First-principles data

When a neutral Ga-on-Ca antisite in CaPt2Ga2 (P4/nmm) (30-atom cell) is calculated with r2SCAN+SOC, the average DOS within approximately ±0.4 eV of the Fermi level is 0.363 states/eV per atom.
When the V_Hf (q = 0) defect (site 1 of 3) in CHf₃N₆Zr₄ (No. 1) (periodic cell with 28 atoms) is calculated with LDA, the average DOS within approximately ±0.4 eV of the Fermi level is 0.254 states/eV per atom.
We ran r2SCAN+SOC on the Li_Mg defect in AgMg₂Pt₉ (No. 123) (on 1 of 4 sublattice sites) and found that its average DOS within approximately ±0.4 eV of the Fermi level is 0.745 states/eV per atom.
When Ti3Cu4In (P4/mmm) is calculated with r2SCAN+D3(BJ)-ATM, the average DOS within approximately ±0.4 eV of the Fermi level is 0.641 states/eV per atom, the spin polarization near E_F is 11.85 % and the largest local magnetic moment (spin contribution) is 0.945 Bohr magnetons.
When FeGaMn₂ (No. 123) is calculated with mBEEF, the average DOS within approximately ±0.4 eV of the Fermi level is 0.705 states/eV per atom, the spin polarization near E_F is 22.54 % and the largest local magnetic moment (spin contribution) is 2.875 Bohr magnetons.
When HfTi2N4 (Cmcm) is calculated with r²SCAN, the average DOS within approximately ±0.4 eV of the Fermi level is 0.069 states/eV per atom.
When CaRhSi (No. 129) is calculated with optB86b-vdW, the average DOS within approximately ±0.4 eV of the Fermi level is 0.535 states/eV per atom.
We ran r²SCAN on Al₃As₂P (No. 12) and found that its average DOS within approximately ±0.4 eV of the Fermi level is 0.304 states/eV per atom, its arithmetic mean of the Voigt and Reuss shear moduli is 48.17 GPa, its polycrystalline Young's modulus (Hill) is 123.8 GPa, its VRH Poisson's ratio is 0.285, its longitudinal sound velocity v_l (polycrystalline) is 6.211 km/s and its shear sound speed (polycrystalline) is 3.408 km/s.
We ran HSE06 on AuIn₃N₄Sr₄ (No. 107) and found that its average DOS within approximately ±0.4 eV of the Fermi level is 0.192 states/eV per atom.
We ran GGA-PBEsol on the Tl_Al defect in Ag₈Al₄Y (No. 12) (on 1 of 8 sublattice sites) and found that its average DOS within approximately ±0.4 eV of the Fermi level is 0.341 states/eV per atom.
We ran HSE06 on Al₂C (No. 194) and found that its average DOS within approximately ±0.4 eV of the Fermi level is 0.020 states/eV per atom.
When the Ge_Al defect in AlMgRu₄Sc₂ (No. 123) (on 1 of 4 sublattice sites) is calculated with r²SCAN, the average DOS within approximately ±0.4 eV of the Fermi level is 0.938 states/eV per atom.